We ran HISS on the oxygen–zirconium complex (O_i–Zr_Si) in quartz (silica) [P3221, #154] (net spin 1 μB at charge -1 and 0 μB at charge -2, in a metastable form at charge -2) (remark: the carrier changes its orbital on the way; one vibration describes it poorly; other motions may carry the capture; such barriers missed their lab check, and real ones can be far lower) and found that its Marcus capture barrier (electron capture at charge -1) is 0.23 eV.
When a platinum substitutional on titanium (PtTi) in rutile titanium dioxide (net spin 1 μB at charge +1 and 0 μB at charge 0) is calculated with HISS (remark: the carrier changes its orbital on the way; depends on the cell's size; the host also self-traps holes; such barriers missed their lab check, and real ones can be far lower), the Marcus capture barrier (hole capture at charge 0) is 0.00 eV.
We ran DFT (r2SCAN) on a sulfur substitutional on oxygen (SO) in HZO [Pc, #7] (on the O site with 2 Hf + 2 Zr neighbours at a mean 2.19 Å, net spin 1 μB at charge +5 and 0 μB at charge +4, in a metastable form at charge +5) (remark: it has rearranged away from the named sites; one charge is never the lowest (negative U); an unsure charge correction; one charge would lose its carrier to a band; a lower structure may be missing; the host also self-traps holes; from an extrapolated curve; such barriers missed their lab check, and real ones can be far lower) and found that its Marcus capture barrier (hole capture at charge +4) is 0.49 eV.
We ran HISS on an antimony vacancy (VSb) in zinc-blende gallium antimonide (net spin 0 μB at charge +1 and 1 μB at charge 0) (remark: one charge is never the lowest (negative U); the carrier changes its orbital on the way; one vibration describes it poorly; such barriers missed their lab check, and real ones can be far lower) and found that its Marcus capture barrier (electron capture at charge +1) is 0.01 eV, its classical capture barrier from the configuration-coordinate curves (hole capture at charge 0) is 0.08 eV and its Marcus capture barrier (hole capture at charge 0) is 0.06 eV.
We ran HISS on Bi on Si's site next to interstitial N in diamond cubic Si [Fd-3m] (net spin 0 μB at charge +2 and 1 μB at charge +1) (remark: other motions may carry the capture; such barriers missed their lab check, and real ones can be far lower) and found that its Marcus capture barrier (electron capture at charge +2) is 1.46 eV.
We ran HISS on a vacancy of Ca in CaF2 [Fm-3m] (net spin 0 μB at charge 0 and 1 μB at charge -1) (remark: a lower electronic state was found; other motions may carry the capture; one vibration describes it poorly; such barriers missed their lab check, and real ones can be far lower) and found that its Marcus capture barrier (electron capture at charge 0) is 0.61 eV.
When Al on N's site in wurtzite AlN [P63mc] (net spin 1 μB at charge +3 and 0 μB at charge +2, in a metastable form at charge +2) is calculated with HISS (remark: one charge is never the lowest (negative U); such barriers missed their lab check, and real ones can be far lower), the Marcus capture barrier (electron capture at charge +3) is 1.99 eV, the classical capture barrier from the configuration-coordinate curves (hole capture at charge +2) is 1.48 eV and the Marcus capture barrier (hole capture at charge +2) is 1.24 eV.
We ran DFT (r2SCAN) on a molybdenum substitutional on zinc (MoZn) in wurtzite zinc oxide [P63mc, #186] (net spin 0 μB at charge +4 and 1 μB at charge +3) (remark: an unsure charge correction; one charge would lose its carrier to a band; such barriers missed their lab check, and real ones can be far lower) and found that its Marcus capture barrier (electron capture at charge +4) is 0.11 eV, its classical capture barrier from the configuration-coordinate curves (hole capture at charge +3) is 0.38 eV and its Marcus capture barrier (hole capture at charge +3) is 0.37 eV.
We ran DFT (r2SCAN) on a nitrogen substitutional on oxygen (NO) in rutile germanium dioxide [P42/mnm, #136] (net spin 1 μB at charge +2 and 0 μB at charge +1, in a metastable form at charge +2) (remark: one charge is never the lowest (negative U); one charge would lose its carrier to a band; from an extrapolated curve; such barriers missed their lab check, and real ones can be far lower) and found that its Marcus capture barrier (electron capture at charge +2) is 0.24 eV, its classical capture barrier from the configuration-coordinate curves (hole capture at charge +1) is 0.65 eV and its Marcus capture barrier (hole capture at charge +1) is 0.63 eV.
When the carbon–carbon complex (CSi–CSi) in β-silicon nitride (net spin 0 μB at charge -2 and 1 μB at charge -3, in a metastable form at charge -2) is calculated with DD-r2SCAN (remark: it has rearranged away from the named sites; one charge is never the lowest (negative U); the carrier changes its orbital on the way; one vibration describes it poorly; such barriers missed their lab check, and real ones can be far lower), the Marcus capture barrier (electron capture at charge -2) is 0.22 eV.
When the carbon–carbon complex (C_i–C_i) in 4H-silicon carbide [P63mc, #186] (net spin 0 μB at charge +2 and 1 μB at charge +1) is calculated with HISS (remark: such barriers missed their lab check, and real ones can be far lower), the Marcus capture barrier (electron capture at charge +2) is 2.32 eV, the classical capture barrier from the configuration-coordinate curves (hole capture at charge +1) is 0.01 eV and the Marcus capture barrier (hole capture at charge +1) is 0.02 eV.
We ran hybrid DFT (HSE06) on the nitrogen–nitrogen complex (NO–NO) in baddeleyite-type hafnium oxide (on the O site with 3 Hf neighbours at a mean 2.08 Å and the O site with 3 Hf neighbours at a mean 2.08 Å, net spin 1 μB at charge +1 and 0 μB at charge 0) (remark: it has rearranged away from the named sites; one charge is never the lowest (negative U); the host also self-traps holes; such barriers missed their lab check, and real ones can be far lower) and found that its Marcus capture barrier (hole capture at charge 0) is 0.46 eV.